First-principles data

crystal & space group & case & functional & remark & result \\
\hline
orthorhombic PtCu$_{2}$Al$_{4}$ & Cmmm, No. 65 & - & LDA & - & density of states within about 0.2 eV of the Fermi energy 0.183 states/eV per atom \\
tetragonal CrMn$_{2}$Ni & P4/mmm, No. 123 & +0.75% uniaxial strain along [100] & PBEsol & doubtful & density of states within about 0.2 eV of the Fermi energy 0.900 states/eV per atom; mean Fermi velocity ⟨v$_{F}$⟩ 2.081 10⁵ m/s; spin polarization near the Fermi level -50.44 %; largest on-site spin moment 2.475 Bohr magnetons; strain energy E$_{s}$ 0.153 meV per atom; applied uniaxial stress (σ > 0 for tension) 0.742 GPa \\